{"compound": "bare (110) face of tungsten", "system": "reaction thiophene → C4H4S* (with its ring open), slab cell with a surface area of 1.13 nm²", "method": "r²SCAN+rVV10", "remark": "the saddle may be that of another motion", "C–S separation at the saddle point for the bond that breaks [angstrom]": 1.85, "lower limit on the imaginary-mode wavenumber at the TS [cm^-1]": 63, "ΔE_ZPE of the transition state with respect to the isolated reactants [eV]": -0.05}